Relaxed structures from a DFT study of these cases:
- a 2-atom Re cluster on Mo(110)
- a single Re adatom on Mo(110)
- a 3-atom Re cluster on Mo(110)
- a 4-atom Re cluster on Mo(110)
- a 5-atom Re cluster on Mo(110)
- a 6-atom Re cluster on Mo(110)

They can include metastable forms and reference structures, such as a clean host or a free molecule. Learned potentials proposed many of the starting structures, and made any amorphous part.

A slab (Mo96Re5), relaxed in r2SCAN+rVV10 with the first 48 atoms held:
101
Lattice="10.8887 -7.6995 0 7.2591 10.266 0 0 0 25.2" pbc="T T F"
Mo 7.259 -5.133 2
Mo 9.981 -5.133 2
Mo 3.63 -2.566 2
Mo 6.352 -2.566 2
Mo 9.074 -2.566 2
Mo 11.796 -2.566 2
Mo 0 0 2
Mo 2.722 0 2
Mo 5.444 0 2
Mo 8.166 0 2
Mo 10.889 0 2
Mo 13.611 0 2
Mo 1.815 2.566 2
Mo 4.537 2.566 2
Mo 7.259 2.566 2
Mo 9.981 2.566 2
Mo 12.704 2.566 2
Mo 15.426 2.566 2
Mo 3.63 5.133 2
Mo 6.352 5.133 2
Mo 9.074 5.133 2
Mo 11.796 5.133 2
Mo 5.444 7.7 2
Mo 8.166 7.7 2
Mo 9.074 -6.416 4.223
Mo 5.444 -3.85 4.223
Mo 8.166 -3.85 4.223
Mo 10.889 -3.85 4.223
Mo 1.815 -1.283 4.223
Mo 4.537 -1.283 4.223
Mo 7.259 -1.283 4.223
Mo 9.981 -1.283 4.223
Mo 12.704 -1.283 4.223
Mo 0.907 1.283 4.223
Mo 3.63 1.283 4.223
Mo 6.352 1.283 4.223
Mo 9.074 1.283 4.223
Mo 11.796 1.283 4.223
Mo 14.518 1.283 4.223
Mo 2.722 3.85 4.223
Mo 5.444 3.85 4.223
Mo 8.166 3.85 4.223
Mo 10.889 3.85 4.223
Mo 13.611 3.85 4.223
Mo 4.537 6.416 4.223
Mo 7.259 6.416 4.223
Mo 9.981 6.416 4.223
Mo 6.352 8.983 4.223
Mo 9.092 -2.558 6.436
Mo 11.803 -2.57 6.449
Mo 6.366 -2.546 6.412
Mo 5.446 0.02 6.436
Mo 8.176 0.014 6.439
Mo 13.617 -0.005 6.449
Mo 12.701 2.546 6.436
Mo 1.811 2.561 6.45
Mo 4.531 2.572 6.449
Mo 9.972 2.553 6.439
Mo 3.63 5.133 6.445
Mo 6.345 5.137 6.449
Mo 9.055 5.124 6.436
Mo 11.781 5.112 6.412
Mo 5.448 7.705 6.45
Mo 7.252 -5.128 6.474
Mo 9.981 -5.132 6.459
Mo 3.637 -2.572 6.474
Mo 0 0 6.48
Mo 2.723 0 6.459
Mo 10.9 -0.008 6.455
Mo 7.248 2.574 6.455
Mo 15.425 2.566 6.459
Mo 8.167 7.699 6.459
Mo 10.908 -3.866 8.608
Mo 10.006 -1.3 8.586
Mo 12.72 -1.295 8.592
Mo 7.303 -1.221 8.575
Mo 0.893 1.263 8.589
Mo 3.608 1.296 8.608
Mo 6.328 1.301 8.586
Mo 9.074 1.283 8.566
Mo 11.82 1.266 8.586
Mo 14.54 1.27 8.608
Mo 2.715 3.84 8.578
Mo 10.845 3.788 8.575
Mo 5.428 3.861 8.592
Mo 8.142 3.866 8.586
Mo 4.544 6.426 8.578
Mo 7.239 6.432 8.608
Mo 6.366 9.003 8.589
Mo 9.004 -6.367 8.712
Mo 5.444 -3.85 8.674
Mo 8.262 -3.805 8.662
Mo 1.885 -1.333 8.712
Mo 4.547 -1.178 8.662
Mo 13.601 3.745 8.662
Mo 9.886 6.372 8.662
Re 6.918 -4.892 10.621
Re 3.97 -2.807 10.62
Re 6.45 -2.428 10.595
Re 11.698 4.994 10.595
Re 5.444 -3.849 12.337

A slab (Mo96Re5), relaxed in RPBE with the first 48 atoms held:
101
Lattice="10.9981 -7.7769 0 7.3321 10.3691 0 0 0 25.4533" pbc="T T F"
Mo 7.332 -5.185 2.02
Mo 10.081 -5.185 2.02
Mo 3.667 -2.592 2.02
Mo 6.416 -2.592 2.02
Mo 9.165 -2.592 2.02
Mo 11.915 -2.592 2.02
Mo 0 0 2.02
Mo 2.749 0 2.02
Mo 5.499 0 2.02
Mo 8.248 0 2.02
Mo 10.998 0 2.02
Mo 13.748 0 2.02
Mo 1.833 2.592 2.02
Mo 4.583 2.592 2.02
Mo 7.332 2.592 2.02
Mo 10.081 2.592 2.02
Mo 12.832 2.592 2.02
Mo 15.581 2.592 2.02
Mo 3.667 5.185 2.02
Mo 6.416 5.185 2.02
Mo 9.165 5.185 2.02
Mo 11.915 5.185 2.02
Mo 5.499 7.777 2.02
Mo 8.248 7.777 2.02
Mo 9.165 -6.481 4.265
Mo 5.499 -3.889 4.265
Mo 8.248 -3.889 4.265
Mo 10.998 -3.889 4.265
Mo 1.833 -1.296 4.265
Mo 4.583 -1.296 4.265
Mo 7.332 -1.296 4.265
Mo 10.081 -1.296 4.265
Mo 12.832 -1.296 4.265
Mo 0.916 1.296 4.265
Mo 3.667 1.296 4.265
Mo 6.416 1.296 4.265
Mo 9.165 1.296 4.265
Mo 11.915 1.296 4.265
Mo 14.664 1.296 4.265
Mo 2.749 3.889 4.265
Mo 5.499 3.889 4.265
Mo 8.248 3.889 4.265
Mo 10.998 3.889 4.265
Mo 13.748 3.889 4.265
Mo 4.583 6.48 4.265
Mo 7.332 6.48 4.265
Mo 10.081 6.48 4.265
Mo 6.416 9.073 4.265
Mo 7.333 -5.184 6.534
Mo 10.08 -5.178 6.527
Mo 12.823 -5.179 6.521
Mo 3.668 -2.587 6.519
Mo 6.429 -2.569 6.477
Mo 9.167 -2.578 6.514
Mo 11.921 -2.592 6.511
Mo 14.66 -2.589 6.511
Mo 2.768 0.017 6.491
Mo 5.519 0.017 6.512
Mo 8.268 0.017 6.508
Mo 11.01 -0.01 6.518
Mo 13.759 -0.003 6.514
Mo 4.576 2.6 6.517
Mo 7.318 2.592 6.526
Mo 10.069 2.562 6.5
Mo 12.822 2.576 6.514
Mo 15.586 2.588 6.535
Mo 9.137 5.149 6.491
Mo 6.396 5.178 6.498
Mo 11.899 5.157 6.469
Mo 5.504 7.776 6.533
Mo 8.246 7.777 6.536
Mo 0.006 0.009 6.558
Mo 9.175 1.273 8.633
Mo 8.226 3.873 8.647
Mo 11.891 -6.465 8.686
Mo 5.49 -3.881 8.686
Mo 10.996 -3.884 8.678
Mo 7.338 -1.295 8.735
Mo 10.096 -1.317 8.656
Mo 12.843 -1.292 8.659
Mo 4.576 -1.233 8.733
Mo 3.651 1.305 8.654
Mo 6.389 1.295 8.651
Mo 11.949 1.283 8.661
Mo 14.694 1.304 8.698
Mo 2.756 3.891 8.665
Mo 5.478 3.927 8.654
Mo 10.989 3.853 8.706
Mo 10.026 6.376 8.713
Mo 4.599 6.494 8.675
Mo 9.136 -6.457 8.787
Mo 8.31 -3.869 8.763
Mo 1.842 -1.271 8.823
Mo 17.413 1.341 8.773
Mo 13.764 3.833 8.763
Mo 7.349 6.495 8.765
Re 11.102 7.532 10.642
Re 8.438 7.753 10.63
Re 7.02 -4.957 10.696
Re 6.373 -2.541 10.698
Re 11.863 5.133 10.696

A slab (Mo96Re5), relaxed in PBEsol with the first 48 atoms held:
101
Lattice="10.8412 -7.6659 0 7.2275 10.2212 0 0 0 25.0901" pbc="T T F"
Mo 7.227 -5.111 1.991
Mo 9.938 -5.111 1.991
Mo 3.614 -2.555 1.991
Mo 6.324 -2.555 1.991
Mo 9.034 -2.555 1.991
Mo 11.745 -2.555 1.991
Mo 0 0 1.991
Mo 2.71 0 1.991
Mo 5.42 0 1.991
Mo 8.13 0 1.991
Mo 10.841 0 1.991
Mo 13.552 0 1.991
Mo 1.807 2.555 1.991
Mo 4.517 2.555 1.991
Mo 7.227 2.555 1.991
Mo 9.937 2.555 1.991
Mo 12.649 2.555 1.991
Mo 15.359 2.555 1.991
Mo 3.614 5.111 1.991
Mo 6.324 5.111 1.991
Mo 9.035 5.111 1.991
Mo 11.745 5.111 1.991
Mo 5.42 7.666 1.991
Mo 8.13 7.666 1.991
Mo 9.034 -6.388 4.205
Mo 5.42 -3.833 4.205
Mo 8.13 -3.833 4.205
Mo 10.841 -3.833 4.205
Mo 1.807 -1.277 4.205
Mo 4.517 -1.277 4.205
Mo 7.227 -1.278 4.205
Mo 9.938 -1.278 4.205
Mo 12.649 -1.277 4.205
Mo 0.903 1.277 4.205
Mo 3.614 1.277 4.205
Mo 6.324 1.277 4.205
Mo 9.034 1.277 4.205
Mo 11.745 1.277 4.205
Mo 14.455 1.277 4.205
Mo 2.71 3.833 4.205
Mo 5.42 3.833 4.205
Mo 8.13 3.833 4.205
Mo 10.841 3.833 4.205
Mo 13.552 3.833 4.205
Mo 4.517 6.388 4.205
Mo 7.227 6.388 4.205
Mo 9.938 6.388 4.205
Mo 6.324 8.944 4.205
Mo 7.227 -5.11 6.441
Mo 9.934 -5.107 6.432
Mo 12.64 -5.106 6.423
Mo 3.615 -2.552 6.429
Mo 11.75 -2.556 6.415
Mo 14.451 -2.551 6.416
Mo 6.336 -2.532 6.382
Mo 9.037 -2.543 6.417
Mo 2.727 0.015 6.397
Mo 5.438 0.015 6.413
Mo 8.148 0.015 6.411
Mo 10.854 -0.009 6.421
Mo 13.564 -0.001 6.418
Mo 9.926 2.526 6.404
Mo 12.643 2.541 6.416
Mo 4.51 2.563 6.421
Mo 7.214 2.554 6.426
Mo 15.366 2.553 6.439
Mo 6.306 5.108 6.405
Mo 9.007 5.077 6.396
Mo 11.73 5.083 6.375
Mo 5.428 7.668 6.435
Mo 8.13 7.666 6.441
Mo 0.005 0.009 6.459
Mo 9.952 -1.294 8.534
Mo 12.66 -1.276 8.537
Mo 3.6 1.293 8.533
Mo 6.3 1.279 8.53
Mo 9.044 1.255 8.514
Mo 11.774 1.261 8.539
Mo 2.717 3.839 8.543
Mo 8.105 3.814 8.526
Mo 5.402 3.871 8.531
Mo 11.724 -6.369 8.564
Mo 8.197 -3.803 8.637
Mo 10.846 -3.826 8.557
Mo 7.239 -1.269 8.605
Mo 4.52 -1.202 8.61
Mo 14.483 1.277 8.575
Mo 17.169 1.32 8.647
Mo 10.832 3.789 8.579
Mo 13.562 3.766 8.638
Mo 9.868 6.273 8.59
Mo 4.53 6.403 8.556
Mo 7.233 6.399 8.64
Mo 12.638 6.394 8.554
Mo 9.009 -6.366 8.658
Mo 1.822 -1.248 8.688
Re 6.914 -4.879 10.532
Re 6.281 -2.488 10.547
Re 11.689 5.054 10.54
Re 10.959 7.426 10.487
Re 8.32 7.638 10.47

A slab (Mo96Re5), relaxed in RPBE with the first 48 atoms held:
101
Lattice="10.9981 -7.7769 0 7.3321 10.3691 0 0 0 25.4533" pbc="T T F"
Mo 7.332 -5.185 2.02
Mo 10.081 -5.185 2.02
Mo 3.667 -2.592 2.02
Mo 6.416 -2.592 2.02
Mo 9.165 -2.592 2.02
Mo 11.915 -2.592 2.02
Mo 0 0 2.02
Mo 2.749 0 2.02
Mo 5.499 0 2.02
Mo 8.248 0 2.02
Mo 10.998 0 2.02
Mo 13.748 0 2.02
Mo 1.833 2.592 2.02
Mo 4.583 2.592 2.02
Mo 7.332 2.592 2.02
Mo 10.081 2.592 2.02
Mo 12.832 2.592 2.02
Mo 15.581 2.592 2.02
Mo 3.667 5.185 2.02
Mo 6.416 5.185 2.02
Mo 9.165 5.185 2.02
Mo 11.915 5.185 2.02
Mo 5.499 7.777 2.02
Mo 8.248 7.777 2.02
Mo 9.165 -6.481 4.265
Mo 5.499 -3.889 4.265
Mo 8.248 -3.889 4.265
Mo 10.998 -3.889 4.265
Mo 1.833 -1.296 4.265
Mo 4.583 -1.296 4.265
Mo 7.332 -1.296 4.265
Mo 10.081 -1.296 4.265
Mo 12.832 -1.296 4.265
Mo 0.916 1.296 4.265
Mo 3.667 1.296 4.265
Mo 6.416 1.296 4.265
Mo 9.165 1.296 4.265
Mo 11.915 1.296 4.265
Mo 14.664 1.296 4.265
Mo 2.749 3.889 4.265
Mo 5.499 3.889 4.265
Mo 8.248 3.889 4.265
Mo 10.998 3.889 4.265
Mo 13.748 3.889 4.265
Mo 4.583 6.48 4.265
Mo 7.332 6.48 4.265
Mo 10.081 6.48 4.265
Mo 6.416 9.073 4.265
Mo 7.322 -5.177 6.543
Mo 10.079 -5.183 6.526
Mo 3.676 -2.6 6.543
Mo 6.431 -2.571 6.478
Mo 9.183 -2.582 6.499
Mo 11.921 -2.597 6.513
Mo 0 0 6.547
Mo 2.752 -0.002 6.526
Mo 5.503 0.02 6.499
Mo 8.259 0.015 6.502
Mo 11.009 -0.008 6.519
Mo 13.755 -0.005 6.513
Mo 1.828 2.585 6.515
Mo 4.576 2.597 6.513
Mo 7.321 2.6 6.519
Mo 10.071 2.578 6.501
Mo 12.827 2.572 6.499
Mo 15.578 2.594 6.526
Mo 3.666 5.185 6.51
Mo 6.409 5.189 6.513
Mo 9.147 5.174 6.499
Mo 11.899 5.163 6.478
Mo 5.504 7.784 6.515
Mo 8.252 7.775 6.526
Mo 9.165 1.296 8.637
Mo 11.018 -3.903 8.684
Mo 8.342 -3.841 8.749
Mo 10.105 -1.312 8.661
Mo 12.848 -1.308 8.668
Mo 4.597 -1.192 8.749
Mo 7.375 -1.235 8.66
Mo 0.902 1.276 8.666
Mo 3.646 1.31 8.684
Mo 6.392 1.313 8.661
Mo 11.938 1.279 8.661
Mo 14.685 1.283 8.684
Mo 10.955 3.827 8.66
Mo 13.734 3.784 8.749
Mo 2.743 3.879 8.657
Mo 5.482 3.901 8.668
Mo 8.225 3.904 8.661
Mo 9.988 6.433 8.749
Mo 4.589 6.49 8.657
Mo 7.313 6.495 8.684
Mo 6.429 9.093 8.666
Mo 9.091 -6.428 8.792
Mo 5.499 -3.889 8.771
Mo 1.907 -1.349 8.792
Re 6.989 -4.942 10.73
Re 4.009 -2.835 10.729
Re 6.516 -2.45 10.711
Re 11.814 5.042 10.711
Re 5.499 -3.888 12.47

A slab (Mo96Re5), relaxed in PBEsol with the first 48 atoms held:
101
Lattice="10.8412 -7.6659 0 7.2275 10.2212 0 0 0 25.0901" pbc="T T F"
Mo 7.227 -5.111 1.991
Mo 9.938 -5.111 1.991
Mo 3.614 -2.555 1.991
Mo 6.324 -2.555 1.991
Mo 9.034 -2.555 1.991
Mo 11.745 -2.555 1.991
Mo 0 0 1.991
Mo 2.71 0 1.991
Mo 5.42 0 1.991
Mo 8.13 0 1.991
Mo 10.841 0 1.991
Mo 13.552 0 1.991
Mo 1.807 2.555 1.991
Mo 4.517 2.555 1.991
Mo 7.227 2.555 1.991
Mo 9.937 2.555 1.991
Mo 12.649 2.555 1.991
Mo 15.359 2.555 1.991
Mo 3.614 5.111 1.991
Mo 6.324 5.111 1.991
Mo 9.035 5.111 1.991
Mo 11.745 5.111 1.991
Mo 5.42 7.666 1.991
Mo 8.13 7.666 1.991
Mo 9.034 -6.388 4.205
Mo 5.42 -3.833 4.205
Mo 8.13 -3.833 4.205
Mo 10.841 -3.833 4.205
Mo 1.807 -1.277 4.205
Mo 4.517 -1.277 4.205
Mo 7.227 -1.278 4.205
Mo 9.938 -1.278 4.205
Mo 12.649 -1.277 4.205
Mo 0.903 1.277 4.205
Mo 3.614 1.277 4.205
Mo 6.324 1.277 4.205
Mo 9.034 1.277 4.205
Mo 11.745 1.277 4.205
Mo 14.455 1.277 4.205
Mo 2.71 3.833 4.205
Mo 5.42 3.833 4.205
Mo 8.13 3.833 4.205
Mo 10.841 3.833 4.205
Mo 13.552 3.833 4.205
Mo 4.517 6.388 4.205
Mo 7.227 6.388 4.205
Mo 9.938 6.388 4.205
Mo 6.324 8.944 4.205
Mo 7.218 -5.104 6.447
Mo 9.936 -5.111 6.43
Mo 3.623 -2.562 6.447
Mo 11.751 -2.561 6.417
Mo 6.339 -2.535 6.383
Mo 9.052 -2.548 6.403
Mo 0 0 6.447
Mo 2.71 -0.002 6.43
Mo 5.422 0.019 6.404
Mo 8.14 0.013 6.409
Mo 10.852 -0.008 6.423
Mo 13.559 -0.004 6.417
Mo 1.802 2.548 6.417
Mo 9.929 2.543 6.408
Mo 12.647 2.537 6.403
Mo 4.51 2.559 6.417
Mo 7.216 2.563 6.423
Mo 15.358 2.557 6.429
Mo 3.614 5.111 6.413
Mo 6.318 5.116 6.417
Mo 9.017 5.103 6.404
Mo 11.73 5.09 6.383
Mo 5.426 7.673 6.417
Mo 8.133 7.667 6.43
Mo 9.965 -1.293 8.541
Mo 12.664 -1.289 8.545
Mo 7.274 -1.212 8.535
Mo 0.889 1.258 8.544
Mo 6.301 1.298 8.541
Mo 9.034 1.278 8.519
Mo 11.768 1.257 8.541
Mo 2.704 3.824 8.534
Mo 5.404 3.845 8.545
Mo 8.103 3.848 8.541
Mo 10.795 3.767 8.535
Mo 4.524 6.398 8.534
Mo 6.338 8.964 8.544
Mo 5.421 -3.833 8.634
Mo 8.229 -3.78 8.619
Mo 10.865 -3.847 8.562
Mo 4.534 -1.168 8.619
Mo 3.593 1.296 8.562
Mo 14.476 1.26 8.562
Mo 13.535 3.723 8.619
Mo 9.84 6.336 8.619
Mo 7.204 6.402 8.562
Mo 8.966 -6.34 8.663
Mo 1.876 -1.326 8.664
Re 6.896 -4.876 10.562
Re 3.946 -2.79 10.562
Re 6.427 -2.41 10.551
Re 11.642 4.965 10.55
Re 5.421 -3.834 12.282

A slab (Mo96Re6), relaxed in r2SCAN+rVV10 with the first 48 atoms held:
102
Lattice="10.8887 -7.6995 0 7.2591 10.266 0 0 0 25.2" pbc="T T F"
Mo 7.259 -5.133 2
Mo 9.981 -5.133 2
Mo 3.63 -2.566 2
Mo 6.352 -2.566 2
Mo 9.074 -2.566 2
Mo 11.796 -2.566 2
Mo 0 0 2
Mo 2.722 0 2
Mo 5.444 0 2
Mo 8.166 0 2
Mo 10.889 0 2
Mo 13.611 0 2
Mo 1.815 2.566 2
Mo 4.537 2.566 2
Mo 7.259 2.566 2
Mo 9.981 2.566 2
Mo 12.704 2.566 2
Mo 15.426 2.566 2
Mo 3.63 5.133 2
Mo 6.352 5.133 2
Mo 9.074 5.133 2
Mo 11.796 5.133 2
Mo 5.444 7.7 2
Mo 8.166 7.7 2
Mo 9.074 -6.416 4.223
Mo 5.444 -3.85 4.223
Mo 8.166 -3.85 4.223
Mo 10.889 -3.85 4.223
Mo 1.815 -1.283 4.223
Mo 4.537 -1.283 4.223
Mo 7.259 -1.283 4.223
Mo 9.981 -1.283 4.223
Mo 12.704 -1.283 4.223
Mo 0.907 1.283 4.223
Mo 3.63 1.283 4.223
Mo 6.352 1.283 4.223
Mo 9.074 1.283 4.223
Mo 11.796 1.283 4.223
Mo 14.518 1.283 4.223
Mo 2.722 3.85 4.223
Mo 5.444 3.85 4.223
Mo 8.166 3.85 4.223
Mo 10.889 3.85 4.223
Mo 13.611 3.85 4.223
Mo 4.537 6.416 4.223
Mo 7.259 6.416 4.223
Mo 9.981 6.416 4.223
Mo 6.352 8.983 4.223
Mo 6.336 -2.597 6.413
Mo 5.461 0.031 6.412
Mo 8.183 0.022 6.42
Mo 13.614 -0.001 6.447
Mo 16.331 0.001 6.447
Mo 4.549 2.584 6.444
Mo 7.284 2.589 6.449
Mo 10.001 2.579 6.446
Mo 9.054 5.121 6.445
Mo 11.771 5.11 6.449
Mo 14.507 5.116 6.445
Mo 10.872 7.677 6.419
Mo 10.886 -7.697 6.458
Mo 9.979 -5.135 6.48
Mo 9.078 -2.568 6.465
Mo 11.799 -2.569 6.458
Mo 14.514 -2.559 6.451
Mo 2.717 0.002 6.465
Mo 10.898 0.012 6.455
Mo 1.818 2.569 6.481
Mo 12.712 2.561 6.455
Mo 15.43 2.56 6.45
Mo 6.343 5.139 6.455
Mo 8.157 7.687 6.454
Mo 9.092 -6.403 8.611
Mo 13.592 -3.863 8.61
Mo 4.527 -1.315 8.586
Mo 7.268 -1.252 8.588
Mo 12.702 -1.303 8.598
Mo 15.421 -1.277 8.587
Mo 11.81 1.252 8.589
Mo 14.523 1.276 8.587
Mo 17.243 1.304 8.598
Mo 10.897 3.829 8.565
Mo 13.64 3.841 8.59
Mo 5.416 3.86 8.591
Mo 8.158 3.871 8.565
Mo 7.246 6.449 8.589
Mo 8.146 -3.868 8.709
Mo 10.882 -3.844 8.693
Mo 10.049 -1.294 8.685
Mo 0.911 1.281 8.691
Mo 3.652 1.298 8.711
Mo 9.095 1.285 8.654
Mo 6.357 1.359 8.654
Mo 12.699 6.341 8.653
Mo 9.959 6.415 8.656
Mo 9.007 8.997 8.685
Re 3.686 -2.514 10.573
Re 6.224 -2.482 10.626
Re 8.85 -2.431 10.597
Re 2.937 -0.124 10.599
Re 5.577 -0.105 10.62
Re 8.108 -0.038 10.576

A slab (Mo96Re6), relaxed in r2SCAN+rVV10 with the first 48 atoms held:
102
Lattice="10.8887 -7.6995 0 7.2591 10.266 0 0 0 25.2" pbc="T T F"
Mo 7.259 -5.133 2
Mo 9.981 -5.133 2
Mo 3.63 -2.566 2
Mo 6.352 -2.566 2
Mo 9.074 -2.566 2
Mo 11.796 -2.566 2
Mo 0 0 2
Mo 2.722 0 2
Mo 5.444 0 2
Mo 8.166 0 2
Mo 10.889 0 2
Mo 13.611 0 2
Mo 1.815 2.566 2
Mo 4.537 2.566 2
Mo 7.259 2.566 2
Mo 9.981 2.566 2
Mo 12.704 2.566 2
Mo 15.426 2.566 2
Mo 3.63 5.133 2
Mo 6.352 5.133 2
Mo 9.074 5.133 2
Mo 11.796 5.133 2
Mo 5.444 7.7 2
Mo 8.166 7.7 2
Mo 9.074 -6.416 4.223
Mo 5.444 -3.85 4.223
Mo 8.166 -3.85 4.223
Mo 10.889 -3.85 4.223
Mo 1.815 -1.283 4.223
Mo 4.537 -1.283 4.223
Mo 7.259 -1.283 4.223
Mo 9.981 -1.283 4.223
Mo 12.704 -1.283 4.223
Mo 0.907 1.283 4.223
Mo 3.63 1.283 4.223
Mo 6.352 1.283 4.223
Mo 9.074 1.283 4.223
Mo 11.796 1.283 4.223
Mo 14.518 1.283 4.223
Mo 2.722 3.85 4.223
Mo 5.444 3.85 4.223
Mo 8.166 3.85 4.223
Mo 10.889 3.85 4.223
Mo 13.611 3.85 4.223
Mo 4.537 6.416 4.223
Mo 7.259 6.416 4.223
Mo 9.981 6.416 4.223
Mo 6.352 8.983 4.223
Mo 6.342 -2.575 6.442
Mo 9.067 -2.587 6.433
Mo 11.781 -2.584 6.428
Mo 0.005 -0.002 6.448
Mo 2.715 -0.001 6.445
Mo 5.433 -0.004 6.438
Mo 8.157 -0.022 6.419
Mo 9.991 2.595 6.397
Mo 12.739 2.593 6.422
Mo 15.447 2.572 6.433
Mo 9.069 5.154 6.44
Mo 11.803 5.159 6.43
Mo 7.273 -5.131 6.456
Mo 9.989 -5.14 6.454
Mo 3.613 -2.556 6.454
Mo 10.886 -0.001 6.47
Mo 13.614 -0.004 6.467
Mo 16.325 0.002 6.468
Mo 1.824 2.561 6.455
Mo 4.543 2.561 6.463
Mo 7.267 2.561 6.483
Mo 3.622 5.123 6.49
Mo 6.346 5.131 6.471
Mo 8.152 7.702 6.452
Mo 8.193 -3.859 8.59
Mo 10.902 -3.862 8.573
Mo 5.432 -3.835 8.558
Mo 7.211 -1.352 8.58
Mo 4.501 -1.262 8.585
Mo 0.913 1.278 8.583
Mo 3.616 1.28 8.602
Mo 17.22 1.264 8.599
Mo 11.879 1.428 8.605
Mo 2.754 3.839 8.605
Mo 16.345 3.811 8.579
Mo 10.93 3.936 8.562
Mo 13.649 3.873 8.576
Mo 7.214 6.419 8.617
Mo 9.946 6.433 8.597
Mo 9.059 8.979 8.59
Mo 9.973 -1.38 8.664
Mo 12.68 -1.296 8.746
Mo 6.287 1.223 8.684
Mo 9.11 1.289 8.665
Mo 14.494 1.269 8.691
Mo 5.508 3.792 8.719
Mo 8.166 3.938 8.689
Mo 4.526 6.364 8.679
Re 8.214 -0.179 10.55
Re 13.41 0.025 10.551
Re 10.835 0.295 10.625
Re 10.112 2.733 10.595
Re 7.679 2.276 10.653
Re 9.253 1.174 12.31

A slab (Mo96Re6), relaxed in RPBE with the first 48 atoms held:
102
Lattice="10.9981 -7.7769 0 7.3321 10.3691 0 0 0 25.4533" pbc="T T F"
Mo 7.332 -5.185 2.02
Mo 10.081 -5.185 2.02
Mo 3.667 -2.592 2.02
Mo 6.416 -2.592 2.02
Mo 9.165 -2.592 2.02
Mo 11.915 -2.592 2.02
Mo 0 0 2.02
Mo 2.749 0 2.02
Mo 5.499 0 2.02
Mo 8.248 0 2.02
Mo 10.998 0 2.02
Mo 13.748 0 2.02
Mo 1.833 2.592 2.02
Mo 4.583 2.592 2.02
Mo 7.332 2.592 2.02
Mo 10.081 2.592 2.02
Mo 12.832 2.592 2.02
Mo 15.581 2.592 2.02
Mo 3.667 5.185 2.02
Mo 6.416 5.185 2.02
Mo 9.165 5.185 2.02
Mo 11.915 5.185 2.02
Mo 5.499 7.777 2.02
Mo 8.248 7.777 2.02
Mo 9.165 -6.481 4.265
Mo 5.499 -3.889 4.265
Mo 8.248 -3.889 4.265
Mo 10.998 -3.889 4.265
Mo 1.833 -1.296 4.265
Mo 4.583 -1.296 4.265
Mo 7.332 -1.296 4.265
Mo 10.081 -1.296 4.265
Mo 12.832 -1.296 4.265
Mo 0.916 1.296 4.265
Mo 3.667 1.296 4.265
Mo 6.416 1.296 4.265
Mo 9.165 1.296 4.265
Mo 11.915 1.296 4.265
Mo 14.664 1.296 4.265
Mo 2.749 3.889 4.265
Mo 5.499 3.889 4.265
Mo 8.248 3.889 4.265
Mo 10.998 3.889 4.265
Mo 13.748 3.889 4.265
Mo 4.583 6.48 4.265
Mo 7.332 6.48 4.265
Mo 10.081 6.48 4.265
Mo 6.416 9.073 4.265
Mo 10.998 -7.775 6.524
Mo 10.078 -5.185 6.547
Mo 6.396 -2.623 6.478
Mo 9.165 -2.592 6.535
Mo 11.915 -2.594 6.524
Mo 14.659 -2.587 6.515
Mo 2.749 0 6.535
Mo 5.519 0.031 6.478
Mo 8.266 0.025 6.485
Mo 11.007 0.014 6.517
Mo 13.75 -0.002 6.512
Mo 16.495 0.002 6.511
Mo 1.837 2.593 6.548
Mo 4.596 2.607 6.508
Mo 7.359 2.615 6.512
Mo 10.103 2.605 6.508
Mo 12.84 2.587 6.519
Mo 15.586 2.587 6.515
Mo 6.406 5.19 6.519
Mo 9.144 5.171 6.508
Mo 11.887 5.162 6.512
Mo 14.651 5.17 6.508
Mo 8.24 7.763 6.517
Mo 10.98 7.752 6.484
Mo 8.242 3.909 8.639
Mo 11.004 3.868 8.639
Mo 9.183 -6.468 8.688
Mo 13.729 -3.901 8.687
Mo 4.57 -1.332 8.679
Mo 7.343 -1.262 8.682
Mo 12.829 -1.313 8.676
Mo 15.576 -1.29 8.663
Mo 9.185 1.296 8.741
Mo 11.926 1.266 8.661
Mo 14.668 1.289 8.663
Mo 17.417 1.314 8.676
Mo 6.42 1.374 8.739
Mo 5.472 3.896 8.665
Mo 13.775 3.881 8.665
Mo 12.827 6.403 8.738
Mo 7.322 6.512 8.662
Mo 10.062 6.481 8.742
Mo 8.228 -3.909 8.796
Mo 10.993 -3.884 8.771
Mo 10.151 -1.306 8.772
Mo 0.92 1.294 8.77
Mo 3.689 1.314 8.798
Mo 9.095 9.086 8.772
Re 3.724 -2.553 10.692
Re 6.278 -2.51 10.736
Re 8.932 -2.446 10.704
Re 2.974 -0.137 10.705
Re 5.641 -0.101 10.73
Re 8.19 -0.027 10.695
